DFT results

When Zr₃Sn₂Se₈ (C2/m) is calculated with HSE, the calculated minimum vertical gap between the valence and conduction bands is 1.22 eV, the calculated electronic band gap Eg with SOC included is 0.88 eV and the calculated min. direct gap (incl. SOC) is 1.19 eV.
We ran r²SCAN on Y₂BiF₁₁ (Ibam) and found that its calculated band gap is 1.95 eV.
We ran r²SCAN on Hf₂Au₃ (P4/nmm) and found that its mean atomic volume is 18.7 Å³/atom.
When Na₂ZnTiO₄ (I4̄) is calculated with r²SCAN, the calculated minimum vertical gap between the valence and conduction bands is 4.67 eV.
When MnCo₂Ga₃ (P4/mmm) is calculated with r²SCAN, the NN Co–Ga separation is 2.46 Å and the NN Mn–Ga separation is 2.67 Å.
We ran r²SCAN+rVV10 on Tl₃AcSb₂Te₆ (C2/m) and found that its n(Sb 5s) per atom summed over filled states is 1.9, its normalized first moment of the occupied Sb 5s projected density of states about the VBM is -8.55 eV, its n(Sb 5p) per atom summed over filled states is 2.6, its n(Te 5s) per atom summed over filled states is 1.8, its normalized first moment of the occupied Te 5s projected density of states about the VBM is -10.65 eV and its n(Te 5p) per atom summed over filled states is 4.4.
When C₆H₄BO₂Br (C2/c) is calculated with r²SCAN+rVV10, the NN C–H separation is 1.08 Å, the NN B–O separation is 1.38 Å, the distance between nearest carbon atoms is 1.38 Å and the NN B–Br separation is 1.90 Å.
We ran r²SCAN shifted to the HSE06 gap on CsPdTc₂O₈ (C2/m) and found that its refractive index at 589 nm at 5° to the c axis is 2.44, its refractive index nearly perpendicular to (100) at a wavelength of 589 nm is 2.70 and its nb(589 nm) is 3.67.
We ran r²SCAN on LaMoN₃ (P2₁/m) and found that its VB1–VB2 splitting is 0.29 eV.
We ran r²SCAN on Mg2Ag6Ga (P42/mnm) and found that its volume-normalized absorption cross section of a small nanosphere in water (400–700 nm) is 17 μm²/μm³ and its volume-normalized absorption cross section of a small nanosphere in water (700–1350 nm) is 2.1 μm²/μm³.
When double perovskite Sr₂GdRuO₆ is calculated with r²SCAN, the net magnetization is 0.00 μB per atom.
We ran r²SCAN+rVV10 on Ni₂SbSe₂ (P6₃/mmc) and found that its principal EFG component Vzz at the Ni site is 0.03 ×10²¹ V/m², its principal EFG component Vzz at the Sb site is 16.8 ×10²¹ V/m², its antimony electric field gradient (EFG) asymmetry parameter is 0.00, its Sb NQCC (absolute value) is 220 MHz, its maximum antimony nuclear quadrupole resonance (NQR) frequency is 66.1 MHz and its principal EFG component Vzz at the Se site is 1.81 ×10²¹ V/m².
We ran r²SCAN+U on Ba2Bi2CuZnF14 (C2/c) and found that its average volume of barium atoms by Bader partitioning is 24.4 Å³, its average volume of bismuth atoms by Bader partitioning is 16.4 Å³, its average volume of copper atoms by Bader partitioning is 9.2 Å³, its average volume of zinc atoms by Bader partitioning is 9.7 Å³ and its average volume of fluorine atoms by Bader partitioning is 14.6 Å³.
We ran r²SCAN on SrLaFeSnO6 (Pc) and found that its mean local plus induced spin moment per Fe atom is 4.94 μ_B.
We ran r²SCAN on LaNi₄Zn (P6̄m2) and found that its G is 54.4 GPa, its Young's modulus is 144 GPa, its ν is 0.32, its crystal density is 8.36 g/cm3, its incompressibility K is 135 GPa and its universal elastic anisotropy index is 0.19.
We ran r²SCAN+rVV10 on C12H12ClFN2O3 (P-1) and found that its conduction-band density-of-states effective mass is 9.3 m_e, its conduction-band effective DOS at 300 K is 7.1e+20 per cm³, its energy offset of the second conduction band from the first is 0.00 eV, its effective mass of a hole (m*h) is 3.4 m_e, its m*_DOS,h is 5.4 m_e and its effective valence band density of states (300 K) is 3.1e+20 per cm³.